wurtzite GaN with Cr on 4.17% of the cation sites, stress-free, one quasi-random Ga46Cr2N48 cell / hybrid DFT (HSE06) (remark: not checked against measurements) / k_t² 2.0 %
bare α-quartz SiO₂(0001) surface, dangling bonds closed by siloxane bridges, band of the symmetric N-C stretch of CH3 bonded to N (mixed with the rock of CH3 bonded to N; Si-N stretch of N bonded to two C and Si; one mode per cell) at the reacting site after the step SiMe3(NMe2) → SiMe3* + NMe2*, supercell cross-section 1.4 nm² / rev-vdW-DF2 (remark: not checked against measurements; the product may have lower forms) / I_IR per cell (E ⊥ surface) 39 km/mol
SiO₂ on the (0001) and (000-1) surfaces of 4H-SiC, Si vacancy (charge -2; 5.8 Å into the 4H-SiC from the interface at the Si face (0001) of 4H-SiC; nearest its centre are C at 1.9 Å, C at 1.9 Å and C at 2.1 Å) in a stack / PBEsol on HSE06 geometries (remark: atoms' shifts narrowly missed their lab check; one small model of the interface) / defect-induced C 1s core-level binding energy shift (initial-state approximation, mean of 2 atoms at 1.9 Å from the defect centre) -2.25 eV / initial-state C 1s binding energy shift due to the defect, for a single atom 2.1 Å from the defect centre -1.11 eV / initial-state Si 2p binding energy shift due to the defect, for a single atom 2.3 Å from the defect centre 0.13 eV / initial-state C 1s binding energy shift due to the defect, for a single atom 2.5 Å from the defect centre -0.09 eV / defect-induced Si 2p BE shift without final-state effects (one atom 2.9 Å from the defect center, 3rd highest signed value of the 3 site types there) -1.28 eV / initial-state ΔBE of Si 2p induced by the defect, mean of 2 atoms at 2.9 Å from the defect's centre, the 2nd most positive of 3 sorts at that distance -1.16 eV
c-BN, Hᵢ-C_B, q = -1, S = 1/2, approximate Cs symmetry / DD-PBE0 on HSE06 geometries (remark: this charge is never the stable one) / total boron spin population 0.16 electrons / total carbon spin population 0.45 electrons / total hydrogen spin population 0.01 electrons / total nitrogen spin population 0.38 electrons
germanium-doped Hf₀.₂₅Zr₀.₇₅O₂ in the polar Pca2_1 phase, Ge on 3.12% of cation sites, fully relaxed at zero stress, one Zr₂₄Hf₇GeO₆₄ special quasirandom structure, uniform switching path that exchanges the polar and spacer layers / DFT-PBEsol (remark: not checked against measurements; another path to the same state is lower) / polarization reversal barrier 82.1 meV per formula unit
gaseous In(OEt), name: ethoxoindium / binary-encounter-Bethe (BEB) theory on G0W0 levels//ωB97X-D3(BJ) (remark: not checked against measurements) / total electron-impact ionization cross section Q_ion(70 eV) 12.5 Å² / total electron-impact ionization cross section Q_ion(100 eV) 12.3 Å² / total electron-impact ionization cross section Q_ion(200 eV) 10.1 Å² / total electron-impact ionization cross section Q_ion(500 eV) 6.15 Å² / total electron-impact ionization cross section Q_ion(1000 eV) 3.80 Å²
bare (010) surface of NiSi (space group Pnma, b < a and b < c), surface Ni atom (bonded to 4 Si, and to N of the adsorbate; 0.4 Å above the adsorbate-free surface's top heavy atom) beside intact adsorbed HfCp(NMe2)3, at a coverage of 0.44/nm² / r²SCAN on r²SCAN+rVV10 geometries (remark: the thin slab distorts; the surface is metastable, as it has a lower form) / Ni Bader charge (ground state) -0.26 e / QTAIM charge of Ni in the presence of the core hole, including the hole's charge 0.06 e
wurtzite AlN co-doped with Mg (8.33% of cation sites) and Zr (8.33% of cation sites), ε = +3% (biaxial), (0001) film, Al₄₀Mg₄Zr₄N₄₈ SQS supercell, collective wurtzite-to-wurtzite inversion via the layered-hexagonal geometry / r²SCAN+rVV10 / cell volume per cation at the saddle point 20.09 Å^3 / c/a ratio at the transition state 1.327 / calculated VBM–CBM gap (at the transition state) 2.06 eV